{"formula": "W_Rh at the Σ5 (310)[001] STGB of CsCl-type RhAl", "case": "one solute atom per 0.84 nm²", "xc": "PBEsol", "remark": "not checked against measurements", "effect of solute on work of separation, per solute atom, Rice-Wang (positive = cohesion-enhancing, negative = embrittling), ground-state solute site on either fracture surface [eV]": 0.79}
{"formula": "S substituting for Cu at the coincidence interface of Al-terminated θ-CuAl2(001) with two sheets of graphene", "case": "one solute atom per 1.08 nm², matched at 3:20 surface cells, rotated by 15°, graphene strained by 3.5% and -0.4%", "xc": "r2SCAN+rVV10", "remark": "the same calculation in r2SCAN missed its lab check; an idealized interface, with no sites tried inside the graphene", "Δ(2γ_int) per solute atom in the Rice-Wang model, solute on the CuAl2 fracture surface (negative = embrittling) [eV]": -0.28, "solute-induced change in the work of separation per unit area, with the solute left on the CuAl2 fracture surface [J m-2]": -0.04}
{"formula": "interfacial N in the Mo(110)/Ti-TiN(111) coincidence interface (Ti-terminated TiN)", "case": "one solute atom per 0.98 nm², matched at 14:13 surface cells, rotated by 0.8°, TiN strained by 0.2% and -2.7%", "xc": "RPBE", "remark": "the same calculation in r2SCAN missed its lab check; an idealized interface, with no sites tried inside the TiN", "Δ(2γ_int) per solute atom in the Rice-Wang model, solute on the TiN fracture surface (negative = embrittling) [eV]": -0.61}
{"formula": "S at the fcc Cu Σ27(115)[1-10] symmetric tilt grain boundary", "case": "one solute atom per 1.00 nm²", "xc": "RPBE", "remark": "only its sign in r2SCAN was checked against measurements; the fracture surfaces are metastable", "effect of solute on work of separation, per solute atom, Rice-Wang (positive = cohesion-enhancing, negative = embrittling), ground-state solute site on either fracture surface [eV]": -2.20}
{"formula": "interstitial F at the coincidence interface of B20 CoSi(001) with Ta-terminated WC-type TaN(0001)", "case": "one solute atom per 1.54 nm², matched at 8:21 surface cells, rotated by 0°, TaN strained by -0.5% and -1.5%", "xc": "RPBE", "remark": "the same calculation in r2SCAN missed its lab check; an idealized interface, with no sites tried inside the TaN; the interface was relaxed in a higher electronic state; the host has moments that may be an artifact; the conductor would break within itself first", "Δ(2γ_int) per solute atom in the Rice-Wang model, solute on the TaN fracture surface (negative = embrittling) [eV]": -3.34}
{"formula": "Zn at the (20-21)[1-210] symmetric tilt grain boundary of hcp Ru", "case": "one solute atom per 0.72 nm²", "xc": "PBEsol", "remark": "only its sign in r2SCAN was checked against measurements", "Rice-Wang change in work of separation per solute atom, solute left in its as-cleaved position (negative if embrittling) [eV]": -0.84}
{"formula": "Cl substituting for Mo at the (112)[1-10] symmetric tilt grain boundary in C11b MoSi2", "case": "one solute atom per 0.82 nm²", "xc": "PBEsol", "remark": "not checked against measurements", "Rice-Wang change in work of separation per solute atom, solute left in its as-cleaved position (negative if embrittling) [eV]": -4.48}
{"formula": "bcc Mo bicrystal with B at its Σ3 (110) twist boundary", "case": "one solute atom per 0.84 nm²", "xc": "PBEsol", "remark": "only its sign in r2SCAN was checked against measurements", "effect of solute on work of separation, per solute atom, Rice-Wang (positive = cohesion-enhancing, negative = embrittling), ground-state solute site on either fracture surface [eV]": -0.37}